formula	symmetry	theory	remark	ΔEf [eV atom⁻¹]
intermetallic Zr2PtPdGa2	P-6m2, No. 187	DFT-PBEsol	-	-0.87
intermetallic Zr4FeGa	P4/mcc, No. 124	r2SCAN+rVV10	-	-0.23
vanadium silicide V3Si2	P4/mbm, No. 127	DFT-PBEsol	-	-0.54
zirconium nickel silicide ZrNi2Si2	P4/nmm, No. 129	WC	doubtful: it includes the strain energy of another functional's geometry	-0.86
Mo5S3Se7	Cm, No. 8	PET-OMAD-S+D3(BJ) (machine-learned potential)	-	-0.81
Ti2Te5Se	Pm	r2SCAN+D3(BJ)	-	-0.64
intermetallic ZrNbMn2	Fm-3m, No. 225	DFT-PBEsol	-	-0.10
Zn2SiGeAs4	Ama2	SevenNet-l3i5 (machine-learned potential)	-	-0.16